Simulation summary

When orthorhombic Zr₁₀Cu₄InGa (Cmmm, orthorhombic) (pressurized to 15 GPa) is calculated with r2SCAN, the maximum first-shell bond length around gallium is 2.987 Å and the volumetric strain is -10.60 %.

We ran GW (G₀W₀@r2SCAN) on orthorhombic SnSi₅ (Fmm2, orthorhombic) and found that its calculated lowest direct bandgap is 0.587 eV.

We ran r2SCAN on tetragonal V₂Sn (I4/mmm, tetragonal) (+1.5% biaxial strain parallel to (001)) and found that its a is 3.306 Å, its c-axis lattice parameter is 8.752 Å, its calculated density is 7.657 g/cm³, its nearest-neighbor distance averaged over all atoms is 2.666 Å, its shortest Sn–X distance (X in the first shell) is 2.772 Å and its maximum first-shell bond length around tin is 2.835 Å.

When wolframite-type magnesium tungstate (P2/c, monoclinic) (+1% biaxial strain parallel to (001)) is calculated with PBEsol, the electron effective mass is 2.07 m_e.